Computed values

Calculations on wurtzite Al0.75Sc0.25N with Ca on 8.33% of the cation sites and Hf on 8.33% of the cation sites (stress-free, one quasi-random Al28Sc12Hf4Ca4N48 cell, single domain) with r2SCAN+rVV10 yield a clamped-ion piezoelectric constant e33 of -0.48 C/m², an internal-strain part of the piezoelectric constant e33 of 3.10 C/m² and a clamped-ion elastic constant C33 of 348 GPa. Calculations on wz-GaN with a cation-site Lu concentration of 16.7% (zero external stress, random alloy modelled by one Ga₄₀Lu₈N₄₈ SQS, no domain walls) with r2SCAN+rVV10 yield a clamped-ion piezoelectric constant e33 of -0.85 C/m², an internal-strain part of the piezoelectric constant e33 of 2.11 C/m² and a clamped-ion elastic constant C33 of 401 GPa. Calculations on polar orthorhombic (Pca21) HfO₂ with Ti on 6.25% of the cation sites (ε_biax = -3%, (001) film, one Hf₃₀Ti₂O₆₄ SQS, monodomain, axes: 1 long, 3 along P (P = 0 in fluorite)) with r2SCAN+rVV10 yield a clamped-ion piezoelectric constant e33 of 0.69 C/m², an internal-strain part of the piezoelectric constant e33 of -1.07 C/m² and a clamped-ion elastic constant C33 of 476 GPa. Calculations on wurtzite AlN with substitutional Mg (8.33% of cations) and substitutional O (8.33% of anions) (zero external stress, random alloy modelled by one Al₄₄Mg₄N₄₄O₄ SQS, no domain walls) with r2SCAN+rVV10 yield a clamped-ion piezoelectric constant e33 of -0.39 C/m², an internal-strain part of the piezoelectric constant e33 of 1.99 C/m² and a clamped-ion elastic constant C33 of 447 GPa. Calculations on wurtzite Al0.75Sc0.25N with La on 16.7% of the cation sites ((0001) film at -3% biaxial strain, one quasi-random Al28Sc12La8N48 cell, single domain) with r2SCAN+rVV10 yield a clamped-ion piezoelectric constant e33 of -0.79 C/m², an internal-strain part of the piezoelectric constant e33 of 1.95 C/m² and a clamped-ion elastic constant C33 of 365 GPa. With r2SCAN+rVV10, we obtain for polar orthorhombic (Pca21) Hf₀.₅Zr₀.₅O₂ with Ca on 6.25% of the cation sites and compensating vacancies on 3.12% of the O sites (ε_biax = +2%, (001) film, one Hf₁₅Zr₁₅Ca₂O₆₂ SQS, monodomain, axes: 1 long, 3 along P (P = 0 in fluorite)) a clamped-ion piezoelectric constant e33 of 0.51 C/m², an internal-strain part of the piezoelectric constant e33 of -2.26 C/m² and a clamped-ion elastic constant C33 of 400 GPa. With r2SCAN+rVV10, we obtain for polar orthorhombic (Pca21) ZrO2 with Ce on 12.5% of the cation sites ((001) film at +2% biaxial strain, one quasi-random Zr28Ce4O64 cell, single domain, axis 1 the long one and 3 along the polarization as counted from fluorite) a clamped-ion piezoelectric constant e33 of 0.60 C/m², an internal-strain part of the piezoelectric constant e33 of -3.10 C/m² and a clamped-ion elastic constant C33 of 392 GPa. With r2SCAN+rVV10, we obtain for wz-Al₀.₇₅Sc₀.₂₅N with a cation-site Y concentration of 16.7% ((0001)-oriented film at -2% biaxial strain, single Al₂₈Sc₁₂Y₈N₄₈ special quasirandom structure, monodomain) a clamped-ion piezoelectric constant e33 of -0.63 C/m², an internal-strain part of the piezoelectric constant e33 of 2.63 C/m² and a clamped-ion elastic constant C33 of 360 GPa. With r2SCAN+rVV10, we obtain for polar orthorhombic (Pca21) ZrO2 with Sr on 6.25% of the cation sites and compensating vacancies on 3.12% of the O sites ((001) film at -2% biaxial strain, one quasi-random Zr30Sr2O62 cell, single domain, axis 1 the long one and 3 along the polarization as counted from fluorite) (remark: functionals disagree widely) a clamped-ion piezoelectric constant e33 of 0.58 C/m² and an internal-strain part of the piezoelectric constant e33 of -1.72 C/m². Calculations on polar orthorhombic (Pca21) ZrO2 with S on 3.12% of the anion sites (σ = 0, Zr₃₂O₆₂S₂ simulation cell, monodomain, direction 1 = longest axis, direction 3 = +P defined from the fluorite structure) with r2SCAN+rVV10 yield a clamped-ion piezoelectric constant e33 of 0.60 C/m², an internal-strain part of the piezoelectric constant e33 of -2.34 C/m² and a clamped-ion elastic constant C33 of 394 GPa. Calculations on o-HfO₂:Si (Pca2₁, 6.25% of cations) with the dopants filling successive neighbouring cation planes stacked along [010] (σ = 0, Hf₃₀Si₂O₆₄ simulation cell, monodomain, direction 1 = longest axis, direction 3 = +P defined from the fluorite structure) with r2SCAN+rVV10 (remark: linear only in small strains) yield a clamped-ion piezoelectric constant e33 of 0.56 C/m², an internal-strain part of the piezoelectric constant e33 of -2.54 C/m² and a clamped-ion elastic constant C33 of 470 GPa. Calculations on wz-Al₀.₇₅Sc₀.₂₅N with Si and compensating vacancies on 6.25% and 2.08% of the cation lattice sites, respectively ((0001)-oriented film at +3% biaxial strain, single Al₃₂Sc₁₂Si₃N₄₈ special quasirandom structure, monodomain) with r2SCAN+rVV10 (remark: functionals disagree widely) yield a clamped-ion piezoelectric constant e33 of -0.29 C/m² and an internal-strain part of the piezoelectric constant e33 of 3.63 C/m². Calculations on polar orthorhombic (Pca21) ZrO₂ with Al on 6.25% of the cation sites and compensating vacancies on 1.56% of the O sites (ε_biax = -3%, (001) film, one Zr₃₀Al₂O₆₃ SQS, monodomain, axes: 1 long, 3 along P (P = 0 in fluorite)) with r2SCAN+rVV10 (remark: functionals disagree widely) yield a clamped-ion piezoelectric constant e33 of 0.63 C/m² and an internal-strain part of the piezoelectric constant e33 of -0.91 C/m². Calculations on polar orthorhombic (Pca21) HfO₂ with Y on 18.8% of the cation sites and compensating vacancies on 4.69% of the O sites (at zero stress, single quasirandom Hf₂₆Y₆O₆₁ supercell without domain walls, tensor axes: 1 long axis, 3 along P (P = 0 in fluorite)) with r2SCAN+rVV10 (remark: the polar phase is strongly distorted) yield a clamped-ion piezoelectric constant e33 of 0.36 C/m², an internal-strain part of the piezoelectric constant e33 of -0.50 C/m² and a clamped-ion elastic constant C33 of 440 GPa. Calculations on polar orthorhombic HfO₂ (space group Pca2_1) with compensating V_O on 3.12% of O sites and Al on 12.5% of cation sites, the dopants filling adjacent cation planes normal to the b axis in turn (σ = 0, Hf₂₈Al₄O₆₂ simulation cell, monodomain, direction 1 = longest axis, direction 3 = +P defined from the fluorite structure) with r2SCAN+rVV10 yield a clamped-ion piezoelectric constant e33 of 0.49 C/m², an internal-strain part of the piezoelectric constant e33 of -1.95 C/m² and a clamped-ion elastic constant C33 of 439 GPa. With r2SCAN+rVV10, we obtain for orthorhombic Pca2_1 HfO₂:Ce with Ce on 12.5% of cation sites and the dopants put into adjacent cation planes in turn, the planes normal to the polar phase's c axis (σ = 0, Hf₂₈Ce₄O₆₄ simulation cell, monodomain, direction 1 = longest axis, direction 3 = +P defined from the fluorite structure) a clamped-ion piezoelectric constant e33 of 0.62 C/m², an internal-strain part of the piezoelectric constant e33 of -2.16 C/m² and a clamped-ion elastic constant C33 of 437 GPa.